DFT results

orthorhombic Li(NH3)Cl (monoamminelithium chloride) (#36) was studied in HSE06, where its theoretical monolayer bandgap Eg equals 5.65 eV.
Ag2Cu2Cl5 (P21/m) was studied in HSE06, where its theoretical monolayer bandgap Eg equals 1.40 eV.
Within HSE06, SrHg2Cl6 (C2/m) is found to have a theoretical monolayer bandgap Eg of 3.52 eV.
triclinic Bi2AlSe2BrCl4 (#2) was studied in r²SCAN+rVV10, where its theoretical monolayer bandgap Eg equals 1.52 eV, its theoretical minimum direct band gap of the monolayer equals 1.98 eV and its theoretical monolayer band gap with spin-orbit coupling equals 0.84 eV.
rhombohedral ordered Zr0.75Ti0.25Se2 (#166) was studied in HSE06, where its theoretical monolayer bandgap Eg equals 0.81 eV.
Within HSE06, monoclinic C10H18N2O6Zn2 (#14) is found to have a theoretical monolayer bandgap Eg of 5.20 eV.
triclinic Cu(AsF6)2 (copper(II) hexafluoroarsenate) (#2) was studied in HSE06, where its theoretical monolayer bandgap Eg equals 4.88 eV.
W2Te3Se (Pm) was studied in r²SCAN+rVV10, where its theoretical monolayer bandgap Eg equals 0.00 eV.
Sb2Te2Se (R-3m) was studied in HSE06, where its theoretical monolayer bandgap Eg equals 1.02 eV.
Within HSE06, triclinic PbHI3 (#2) is found to have a theoretical monolayer bandgap Eg of 2.84 eV.
tetragonal CaHI (calcium hydride iodide) (#129) was studied in HSE06, where its theoretical monolayer bandgap Eg equals 4.88 eV.
rhombohedral NbHSe2 (#160) was studied in HSE06, where its theoretical monolayer bandgap Eg equals 2.93 eV.
Within HSE06, monoclinic HgUO2(TeO3)2 (#12) is found to have a theoretical monolayer bandgap Eg of 4.31 eV.
Within HSE06, rhombohedral MnPt3Se8 (#166) is found to have a theoretical monolayer bandgap Eg of 1.01 eV.
orthorhombic SiAs (silicon monoarsenide) (#36) was studied in HSE06, where its theoretical monolayer bandgap Eg equals 2.40 eV.
HfZrSe4 (C2/m) was studied in HSE06, where its theoretical monolayer bandgap Eg equals 1.20 eV.
Within r²SCAN+rVV10, monoclinic CrNbTe4 (#10) is found to have a theoretical monolayer bandgap Eg of 0.00 eV.
ZnInF3 (Cmcm) was studied in HSE06, where its theoretical monolayer bandgap Eg equals 0.77 eV.
ZrSnS4 (C2/m) was studied in HSE06, where its theoretical monolayer bandgap Eg equals 1.16 eV.
trigonal NiPd2Te6 (#162) was studied in r²SCAN+rVV10, where its theoretical monolayer bandgap Eg equals 0.06 eV, its theoretical minimum direct band gap of the monolayer equals 0.27 eV and its theoretical monolayer band gap with spin-orbit coupling equals 0.00 eV.
Mn2VI6 (C2/m) was studied in HSE06, where its theoretical monolayer bandgap Eg equals 3.07 eV.
Within r²SCAN+rVV10, monoclinic C3H5LiO4 (#14) is found to have a theoretical monolayer bandgap Eg of 5.63 eV and a theoretical minimum direct band gap of the monolayer of 5.65 eV.
orthorhombic AuInS2 (#72) was studied in HSE06, where its theoretical monolayer bandgap Eg equals 3.65 eV.
Within HSE06, orthorhombic CuClF (#59) is found to have a theoretical monolayer bandgap Eg of 3.40 eV.
Within HSE06, monoclinic Pa2SCl8 (#12) is found to have a theoretical monolayer bandgap Eg of 2.72 eV.
monoclinic SbS2 (#12) was studied in HSE06, where its theoretical monolayer bandgap Eg equals 2.12 eV.
hexagonal ZrSe2 (zirconium(IV) selenide) (#187) (layer: kind 3 of 3) was studied in HSE06, where its theoretical monolayer bandgap Eg equals 1.19 eV.
Within HSE06, trigonal Gd2CCl2 (#164) is found to have a theoretical monolayer bandgap Eg of 1.53 eV.
Within r²SCAN+rVV10, PdTi2S6 (P-1) is found to have a theoretical monolayer bandgap Eg of 0.45 eV and a theoretical minimum direct band gap of the monolayer of 0.71 eV.
tetragonal LuOBr (lutetium oxide bromide) (#129) was studied in HSE06, where its theoretical monolayer bandgap Eg equals 5.82 eV.
monoclinic GeSeS (#14) was studied in HSE06, where its theoretical monolayer bandgap Eg equals 3.24 eV.
Within HSE06, monoclinic CrSnS3 (#11) is found to have a theoretical monolayer bandgap Eg of 0.29 eV.